Q: What does MS0 give for neutral V_Sn in Hf6RhSn2 (P-62m) (pure-element reservoirs, 27-atom supercell) (remark: doubtful: it includes the strain energy of another functional's geometry)?
A: The defect formation energy is 3.70 eV.